crystal  case  theory  remark  Ru 3d5/2 BE (vs. E_F, one-point calibration to experiment) [eV]  XPS chemical shift of Ru 3d5/2 from the substrate component [eV]
bare (0001)-oriented ruthenium surface  surface Ru atom (bonded to 9 Ru, and to O and C of the adsorbate; level with the adsorbate-free surface's top heavy atom; one of 4 alike) beside intact adsorbed dicobalt hexacarbonyl tert-butylacetylene, at a coverage of 0.63/nm²  PBEsol ΔSCF on r2SCAN+rVV10 geometries  its lab check passed, but had no case like this; partly dissociated, with a bond stretched by over 18%  279.89  -0.10